a-HfO2 on a-InGa3Zn2O8, O atom (bonded to 1 Ga at 2.00 Å and 3 Hf at 2.10 to 2.31 Å; 2.4 Å from the defect's centre; 1.5 Å into the amorphous HfO2 from the interface) at an O vacancy (charge 0; 2.0 Å into the amorphous HfO2 from the interface) in a stack; HSE06 ΔSCF (remark: atoms' shifts narrowly missed their lab check; one small model of the interface; this charge may be bound only by the small cell); O 1s binding energy shift relative to the average inside the defect-free amorphous HfO2: 0.84 eV